First-principles data

Formula & Space group & Functional & Modulus of rigidity (G) [GPa] & Elastic modulus [GPa] \\
\hline
Ni$_{8}$AlB$_{15}$O$_{32}$ & P1 & r2SCAN+U & 117 & 295 \\
KCu$_{2}$VSe$_{4}$ & Ama2 & r²SCAN & 10 & 27 \\
Zr$_{6}$NiGa$_{2}$ & P-62m & r²SCAN & 55 & 141 \\
Cd3ZnS4 & P-43m & r²SCAN & 20 & 55 \\
BaCd$_{2}$V$_{2}$O$_{8}$ & I4$_{1}$/acd & r2SCAN+U & 28 & 76 \\
LiAlS$_{2}$ (lithium aluminum disulfide) & I-42d & r²SCAN & 25 & 63 \\
Nb$_{5}$Ge$_{3}$ & I4/mcm & r2SCAN+rVV10 & 117 & 293 \\
Hf3C2N & P-3m1 & r²SCAN & 202 & 479 \\
Pb7CuSn24Te32 & R3m & r²SCAN & 18 & 44 \\
Nb$_{7}$P$_{4}$ & C2/m & r²SCAN & 112 & 285 \\
alpha-aluminium fluoride & R-3c & r²SCAN & 69 & 139 \\
Mg$_{3}$InN & Pm-3m & r²SCAN & 50 & 124 \\
zircon-type NbBO$_{4}$ & - & PBEsol & 154 & 388 \\
Hf$_{3}$ZrN$_{3}$ & I-43m & r²SCAN & 114 & 292 \\
Ti$_{2}$W$_{2}$C$_{3}$ & C2/m & r²SCAN & 166 & 411 \\
AgInSiSe$_{4}$ & I-4 & r2SCAN+rVV10 & 13 & 36 \\
Gd$_{2}$MnAl$_{4}$Si$_{2}$ & I4/mmm & r²SCAN & 59 & 144 \\
K$_{10}$O$_{3}$I$_{4}$ & I4/mmm & r²SCAN & 11 & 27 \\
ZnBe$_{2}$Te$_{3}$ & Cc & r2SCAN+rVV10 & 36 & 89 \\
Mg$_{4}$Pt$_{2}$AlSi & P-6m2 & r²SCAN & 67 & 166 \\
NiSb7As24Te48 & P1 & r2SCAN+rVV10 & 14 & 35 \\
SrLaMnNbO$_{6}$ & Pc & r²SCAN & 64 & 167 \\
Mn$_{3}$Ni$_{5}$ & Cmmm & r²SCAN & 96 & 241 \\
LaCu2Ge2 & I4/mmm & r²SCAN & 57 & 145 \\